{"formula": "tetragonal Mo5W", "sg": "P4/mmm, #123", "case": "constrained to the Ta5W lattice", "xc": "r2SCAN", "phonon-induced electrical resistivity parallel to the basal plane at room temperature [μΩ cm]": 10.62, "phonon resistivity ρph parallel to c at room temperature [μΩ cm]": 11.09, "electron-phonon coupling strength λ": 0.504, "electronic MFP λe (T = 300 K) [nm]": 8.963}
{"formula": "hexagonal Ni2AgSn", "sg": "P63/mmc, #194", "case": "constrained to the Ni2InSn lattice", "xc": "PBEsol", "phonon-induced electrical resistivity parallel to the basal plane at room temperature [μΩ cm]": 10.72, "phonon resistivity ρph parallel to c at room temperature [μΩ cm]": 19.67, "electron-phonon coupling strength λ": 0.339, "electronic MFP λe (T = 300 K) [nm]": 7.462}
{"formula": "hexagonal Ru7Rh", "sg": "P-6m2, #187", "xc": "r2SCAN", "phonon-induced electrical resistivity parallel to the basal plane at room temperature [μΩ cm]": 8.014, "phonon resistivity ρph parallel to c at room temperature [μΩ cm]": 9.823, "electron-phonon coupling strength λ": 0.457, "electronic MFP λe (T = 300 K) [nm]": 7.163}
{"formula": "Mo4GaC2As", "sg": "P-6m2", "case": "on the lattice of V4GaC2As", "xc": "PBEsol", "phonon-induced electrical resistivity parallel to the basal plane at room temperature [μΩ cm]": 31.09, "phonon resistivity ρph parallel to c at room temperature [μΩ cm]": 74.15, "electron-phonon coupling strength λ": 1.132, "electronic MFP λe (T = 300 K) [nm]": 2.432}
{"formula": "MgLaNi2Ge2", "sg": "P-3m1", "xc": "PBEsol", "phonon-induced electrical resistivity parallel to the basal plane at room temperature [μΩ cm]": 41.02, "phonon resistivity ρph parallel to c at room temperature [μΩ cm]": 81.09, "electron-phonon coupling strength λ": 1.061, "electronic MFP λe (T = 300 K) [nm]": 3.178}
{"formula": "tetragonal YAuZnAl2", "sg": "I4mm, #107", "case": "constrained to the YCuZnAl2 lattice", "xc": "PBEsol", "phonon-induced electrical resistivity parallel to the basal plane at room temperature [μΩ cm]": 12.47, "phonon resistivity ρph parallel to c at room temperature [μΩ cm]": 15.79, "electron-phonon coupling strength λ": 0.325, "electronic MFP λe (T = 300 K) [nm]": 10.02}
{"formula": "tetragonal Y3RuNi2", "sg": "P4/mmm, #123", "case": "constrained to the Y3RuAu2 lattice", "xc": "r2SCAN", "phonon-induced electrical resistivity parallel to the basal plane at room temperature [μΩ cm]": 21.89, "phonon resistivity ρph parallel to c at room temperature [μΩ cm]": 10.99, "electron-phonon coupling strength λ": 0.242, "electronic MFP λe (T = 300 K) [nm]": 9.527}
{"formula": "V4GaSiN2", "sg": "P-6m2", "xc": "r2SCAN", "remark": "doubtful", "phonon-induced electrical resistivity parallel to the basal plane at room temperature [μΩ cm]": 51.97, "phonon resistivity ρph parallel to c at room temperature [μΩ cm]": 353.1, "electron-phonon coupling strength λ": 1.113, "electronic MFP λe (T = 300 K) [nm]": 1.313}
{"formula": "tetragonal Nb2RhNiCu2Al2", "sg": "P-4m2, #115", "xc": "r2SCAN", "phonon-induced electrical resistivity parallel to the basal plane at room temperature [μΩ cm]": 68.43, "phonon resistivity ρph parallel to c at room temperature [μΩ cm]": 66.25, "electron-phonon coupling strength λ": 0.541, "electronic MFP λe (T = 300 K) [nm]": 3.264}
{"formula": "WTiGeSi3", "sg": "P4/mmm", "xc": "r2SCAN", "phonon-induced electrical resistivity parallel to the basal plane at room temperature [μΩ cm]": 18.48, "phonon resistivity ρph parallel to c at room temperature [μΩ cm]": 30.65, "electron-phonon coupling strength λ": 0.404, "electronic MFP λe (T = 300 K) [nm]": 8.802}
{"formula": "tetragonal Ta3TiMo2", "sg": "P4/mmm, #123", "xc": "r2SCAN", "phonon-induced electrical resistivity parallel to the basal plane at room temperature [μΩ cm]": 22.16, "phonon resistivity ρph parallel to c at room temperature [μΩ cm]": 53.78, "electron-phonon coupling strength λ": 0.919, "electronic MFP λe (T = 300 K) [nm]": 3.430}
{"formula": "tetragonal TiCuGeSi", "sg": "P4/nmm, #129", "xc": "r2SCAN", "phonon-induced electrical resistivity parallel to the basal plane at room temperature [μΩ cm]": 22.51, "phonon resistivity ρph parallel to c at room temperature [μΩ cm]": 34.99, "electron-phonon coupling strength λ": 0.496, "electronic MFP λe (T = 300 K) [nm]": 5.726}
{"formula": "YCuNiGe2", "sg": "I-4m2", "xc": "r2SCAN", "phonon-induced electrical resistivity parallel to the basal plane at room temperature [μΩ cm]": 16.34, "phonon resistivity ρph parallel to c at room temperature [μΩ cm]": 8.761, "electron-phonon coupling strength λ": 0.309, "electronic MFP λe (T = 300 K) [nm]": 9.910}
{"formula": "Mg3Sc", "sg": "P63/mmc", "xc": "PBEsol", "phonon-induced electrical resistivity parallel to the basal plane at room temperature [μΩ cm]": 22.26, "phonon resistivity ρph parallel to c at room temperature [μΩ cm]": 23.89, "electron-phonon coupling strength λ": 0.322, "electronic MFP λe (T = 300 K) [nm]": 6.029}
{"formula": "tetragonal LaIrSn3", "sg": "I4mm, #107", "xc": "r2SCAN", "phonon-induced electrical resistivity parallel to the basal plane at room temperature [μΩ cm]": 35.85, "phonon resistivity ρph parallel to c at room temperature [μΩ cm]": 26.57, "electron-phonon coupling strength λ": 0.296, "electronic MFP λe (T = 300 K) [nm]": 9.033}
{"formula": "tetragonal Y2Sb", "sg": "P4/nmm, #129", "xc": "r2SCAN", "phonon-induced electrical resistivity parallel to the basal plane at room temperature [μΩ cm]": 36.31, "phonon resistivity ρph parallel to c at room temperature [μΩ cm]": 221.5, "electron-phonon coupling strength λ": 0.327, "electronic MFP λe (T = 300 K) [nm]": 4.366}
{"formula": "tetragonal TaRu2Cu", "sg": "I-4m2, #119", "xc": "PBEsol", "remark": "doubtful", "phonon-induced electrical resistivity parallel to the basal plane at room temperature [μΩ cm]": 86.95, "phonon resistivity ρph parallel to c at room temperature [μΩ cm]": 117.4, "electron-phonon coupling strength λ": 1.265, "electronic MFP λe (T = 300 K) [nm]": 1.370}
{"formula": "tetragonal VSn", "sg": "I4/mmm, #139", "xc": "r2SCAN", "phonon-induced electrical resistivity parallel to the basal plane at room temperature [μΩ cm]": 40.18, "phonon resistivity ρph parallel to c at room temperature [μΩ cm]": 291.9, "electron-phonon coupling strength λ": 0.565, "electronic MFP λe (T = 300 K) [nm]": 2.838}
{"formula": "rhombohedral CdAg", "sg": "R-3m, #166", "measured": "CdAg (Pm-3m): resistivity 6.6 μΩ cm (298 K)", "xc": "PBEsol", "phonon-induced electrical resistivity parallel to the basal plane at room temperature [μΩ cm]": 4.101, "phonon resistivity ρph parallel to c at room temperature [μΩ cm]": 3.875, "electron-phonon coupling strength λ": 0.269, "electronic MFP λe (T = 300 K) [nm]": 23.90}
{"formula": "Sr2Ag", "sg": "I4/mmm", "case": "on the lattice of Ba2Ag", "xc": "PBEsol", "phonon-induced electrical resistivity parallel to the basal plane at room temperature [μΩ cm]": 28.09, "phonon resistivity ρph parallel to c at room temperature [μΩ cm]": 23.86, "electron-phonon coupling strength λ": 0.377, "electronic MFP λe (T = 300 K) [nm]": 7.393}
{"formula": "tetragonal BaIr2BP", "sg": "I4mm, #107", "xc": "r2SCAN", "phonon-induced electrical resistivity parallel to the basal plane at room temperature [μΩ cm]": 35.53, "phonon resistivity ρph parallel to c at room temperature [μΩ cm]": 30.57, "electron-phonon coupling strength λ": 0.235, "electronic MFP λe (T = 300 K) [nm]": 10.25}
{"formula": "trigonal HfNb2Ti3N6", "sg": "P312, #149", "case": "constrained to the HfNb2Mo3N6 lattice", "xc": "PBEsol", "phonon-induced electrical resistivity parallel to the basal plane at room temperature [μΩ cm]": 19.68, "phonon resistivity ρph parallel to c at room temperature [μΩ cm]": 52.71, "electron-phonon coupling strength λ": 0.481, "electronic MFP λe (T = 300 K) [nm]": 4.244}
{"formula": "cubic RuNi3Si8", "sg": "Pm-3m, #221", "case": "(001) in-plane biaxial strain of +2.4%", "xc": "r2SCAN", "phonon-induced electrical resistivity parallel to the basal plane at room temperature [μΩ cm]": 14.94, "phonon resistivity ρph parallel to c at room temperature [μΩ cm]": 17.53, "electron-phonon coupling strength λ": 0.310, "electronic MFP λe (T = 300 K) [nm]": 13.94}
{"formula": "tetragonal TiCuAl2", "sg": "P4/mmm, #123", "xc": "r2SCAN", "phonon-induced electrical resistivity parallel to the basal plane at room temperature [μΩ cm]": 12.69, "phonon resistivity ρph parallel to c at room temperature [μΩ cm]": 8.519, "electron-phonon coupling strength λ": 0.193, "electronic MFP λe (T = 300 K) [nm]": 13.16}
{"formula": "trigonal W4Mo2C3Si3", "sg": "P3m1, #156", "xc": "r2SCAN", "phonon-induced electrical resistivity parallel to the basal plane at room temperature [μΩ cm]": 41.99, "phonon resistivity ρph parallel to c at room temperature [μΩ cm]": 149.0, "electron-phonon coupling strength λ": 0.519, "electronic MFP λe (T = 300 K) [nm]": 3.575}
{"formula": "rhombohedral Ga2NAs", "sg": "R3m, #160", "case": "at 12 GPa", "xc": "PBEsol", "phonon-induced electrical resistivity parallel to the basal plane at room temperature [μΩ cm]": 44.18, "phonon resistivity ρph parallel to c at room temperature [μΩ cm]": 80.86, "electron-phonon coupling strength λ": 0.381, "electronic MFP λe (T = 300 K) [nm]": 7.729}
{"formula": "AlB2-type scandium diboride", "measured": "resistivity 55 μΩ cm", "xc": "PBEsol", "phonon-induced electrical resistivity parallel to the basal plane at room temperature [μΩ cm]": 7.240, "electron-phonon coupling strength λ": 0.296, "electronic MFP λe (T = 300 K) [nm]": 14.20}
{"formula": "tetragonal ordered NiGa0.25Al0.75", "sg": "P4/mmm, #123", "xc": "r2SCAN", "phonon-induced electrical resistivity parallel to the basal plane at room temperature [μΩ cm]": 6.639, "phonon resistivity ρph parallel to c at room temperature [μΩ cm]": 7.491, "electron-phonon coupling strength λ": 0.310, "electronic MFP λe (T = 300 K) [nm]": 14.83}
{"formula": "HfGaSe", "sg": "P4/nmm", "xc": "r2SCAN", "phonon-induced electrical resistivity parallel to the basal plane at room temperature [μΩ cm]": 17.75, "phonon resistivity ρph parallel to c at room temperature [μΩ cm]": 304.6, "electron-phonon coupling strength λ": 0.597, "electronic MFP λe (T = 300 K) [nm]": 7.287}
{"formula": "tetragonal YHfNb2Ge2", "sg": "P4mm, #99", "xc": "r2SCAN", "phonon-induced electrical resistivity parallel to the basal plane at room temperature [μΩ cm]": 37.20, "phonon resistivity ρph parallel to c at room temperature [μΩ cm]": 46.24, "electron-phonon coupling strength λ": 0.411, "electronic MFP λe (T = 300 K) [nm]": 4.292}
{"formula": "hexagonal Ti3Cu4Ge2", "sg": "P-62m, #189", "xc": "PBEsol", "remark": "doubtful", "phonon-induced electrical resistivity parallel to the basal plane at room temperature [μΩ cm]": 95.73, "phonon resistivity ρph parallel to c at room temperature [μΩ cm]": 90.09, "electron-phonon coupling strength λ": 0.317, "electronic MFP λe (T = 300 K) [nm]": 3.681}
{"formula": "hexagonal ZrNiSb", "sg": "P63mc, #186", "case": "constrained to the TiNiSb lattice", "xc": "PBEsol", "phonon-induced electrical resistivity parallel to the basal plane at room temperature [μΩ cm]": 139.7, "phonon resistivity ρph parallel to c at room temperature [μΩ cm]": 20.19, "electron-phonon coupling strength λ": 0.278, "electronic MFP λe (T = 300 K) [nm]": 5.982}